[r2SCAN meta-GGA] SrNbWO6 (No. 2): formation energy = -2.8 eV atom⁻¹
[PBEsol+DMFT at 600 K with a fixed double counting, paramagnetic] CoPd6B3 (P63mc), double counting: fixed, bands: pbesol, kelvin: 600: calculated paramagnetic-phase band gap from dynamical mean-field theory = 0.0 eV, ratio of the DMFT effective mass to the band mass = 1.50, DMFT Sommerfeld coefficient per mole of formula units = 13.1 mJ/(mol K²), largest PM-state long-lived site magnetic moment along one axis calculated with DMFT = 0.60 Bohr magnetons, highest DMFT-calculated instantaneous local moment along the quantization axis = 1.55 Bohr magnetons
[r2SCAN meta-GGA] WGa (No. 64): magnetic moment = 0.0 μB per atom
[r2SCAN meta-GGA] CaSc2Si2 (No. 65): D_calc = 2.74 g/cm³, E_hull (compound itself excluded from the hull) = 170 meV/atom, E_coh per atom = 4.47 eV atom⁻¹, electronic density of states at the Fermi level N(E_F) = 0.58 per eV per atom